DFT results

- orthorhombic Pt3Zn2Ga [Pmmm, No. 47], spin-orbit: if heavy: the Boltzmann equation for a metal (r²SCAN, scaled by Ziman's formula, with PBEsol's spin-orbit correction) phonon-limited resistivity at 77 K from the Ziman formula (r2SCAN, including any spin-orbit correction) 1.41 micro-ohm cm
- cubic ScHfPd6 [Fm-3m, No. 225], spin-orbit: if heavy: the Boltzmann equation for a metal (r²SCAN, scaled by Ziman's formula, with PBEsol's spin-orbit correction) phonon-limited resistivity at 77 K from the Ziman formula (r2SCAN, including any spin-orbit correction) 0.99 micro-ohm cm
- HfZrAl6 [I4mm], spin-orbit: if heavy: the Boltzmann equation for a metal (r²SCAN, scaled by Ziman's formula, with PBEsol's spin-orbit correction) phonon-limited resistivity at 77 K from the Ziman formula (r2SCAN, including any spin-orbit correction) 1.10 micro-ohm cm
- tetragonal ZrTaN [P4/nmm, No. 129]: the Boltzmann equation for a metal (r²SCAN, scaled by Ziman's formula, with PBEsol's spin-orbit correction) phonon-limited resistivity at 77 K from the Ziman formula (r2SCAN, including any spin-orbit correction) 2.55 micro-ohm cm
- tetragonal SrW4C4 [I4/m, No. 87], spin-orbit: if heavy: the Boltzmann equation for a metal (r²SCAN, scaled by Ziman's formula, with PBEsol's spin-orbit correction) phonon-limited resistivity at 77 K from the Ziman formula (r2SCAN, including any spin-orbit correction) 17.42 micro-ohm cm
- hexagonal Rh3InBi2 [P63/mcm, No. 193], spin-orbit: if heavy: the Boltzmann equation for a metal (r²SCAN, scaled by Ziman's formula, with PBEsol's spin-orbit correction) phonon-limited resistivity at 77 K from the Ziman formula (r2SCAN, including any spin-orbit correction) 6.13 micro-ohm cm
- beta-thorium disilicide, spin-orbit: if heavy: the Boltzmann equation for a metal (r²SCAN, scaled by Ziman's formula, with PBEsol's spin-orbit correction) phonon-limited resistivity at 77 K from the Ziman formula (r2SCAN, including any spin-orbit correction) 2.12 micro-ohm cm
- KAg3Au2 [P6/mmm], spin-orbit: if heavy: the Boltzmann equation for a metal (r²SCAN, scaled by Ziman's formula, with PBEsol's spin-orbit correction) phonon-limited resistivity at 77 K from the Ziman formula (r2SCAN, including any spin-orbit correction) 1.89 micro-ohm cm
- trigonal TaNb2Mo3 [P-3m1, No. 164], spin-orbit: if heavy: the Boltzmann equation for a metal (r²SCAN, scaled by Ziman's formula, with PBEsol's spin-orbit correction) phonon-limited resistivity at 77 K from the Ziman formula (r2SCAN, including any spin-orbit correction) 0.65 micro-ohm cm
- orthorhombic W2RhPt3 [Pmn21, No. 31]: the Boltzmann equation for a metal (r²SCAN, scaled by Ziman's formula, with PBEsol's spin-orbit correction) phonon-limited resistivity at 77 K from the Ziman formula (r2SCAN, including any spin-orbit correction) 11.86 micro-ohm cm
- orthorhombic Ta5W2Mo2B2 [Cmmm, No. 65], spin-orbit: if heavy: the Boltzmann equation for a metal (r²SCAN, scaled by Ziman's formula, with PBEsol's spin-orbit correction) phonon-limited resistivity at 77 K from the Ziman formula (r2SCAN, including any spin-orbit correction) 1.12 micro-ohm cm
- orthorhombic Ac2MgCd3Al4 [C222, No. 21], spin-orbit: if heavy: the Boltzmann equation for a metal (r²SCAN, scaled by Ziman's formula, with PBEsol's spin-orbit correction) phonon-limited resistivity at 77 K from the Ziman formula (r2SCAN, including any spin-orbit correction) 2.74 micro-ohm cm